Computed values

r2SCAN meta-GGA gives an isolated C solute atom in MgTi5N6 in C2/m, no. 12 a ΔH_sol(C on N site) of -0.50 eV, a N-site substitutional solution enthalpy of C at solute saturation of 0.27 eV and a relaxation volume of C on the N site of 1.6 Å³. DFT (PBEsol) gives an isolated C solute atom in Zr2TiN3 in Immm, no. 71 a ΔH_sol(C on N site) of -0.89 eV, a N-site substitutional solution enthalpy of C at solute saturation of 0.01 eV and a relaxation volume of C on the N site of 1.8 Å³. r2SCAN meta-GGA gives a dilute C solute in HfTi4N6 in Cmcm a ΔH_sol(C on N site) of 1.95 eV, a N-site substitutional solution enthalpy of C at solute saturation of 2.26 eV and a relaxation volume of C on the N site of 1.3 Å³.